First-principles data

Ga3AlAs4 (P3m1), C substituting for As (site 1 of 4), 1 in 16 / PBEsol / calculated maximum bandgap in the neighbourhood of the Fermi energy 0.409 eV / calculated E_LUMO − E_HOMO 0.000 eV; vs observed: Ga0.75Al0.25As (alloy, F-43m): band gap = 1.81 eV (film, 300 K, direct, reflectivity)
keatite (SiO2) / DD-PBE0 / calculated maximum bandgap in the neighbourhood of the Fermi energy 10.42 eV / calculated E_LUMO − E_HOMO 10.42 eV; vs observed: SiO2 (phase not stated): band gap = 9.0 eV (indirect)
Ag2 Mg1 S4 Ti1 (I-4, no. 82), As substituting for S (As_S), site fraction 1/16 / r²SCAN / calculated maximum bandgap in the neighbourhood of the Fermi energy 0.836 eV / calculated E_LUMO − E_HOMO 0.321 eV
As2 Ca1 Ga2 (P63/mmc, no. 194) / HSE06 / calculated maximum bandgap in the neighbourhood of the Fermi energy 0.441 eV / calculated E_LUMO − E_HOMO 0.441 eV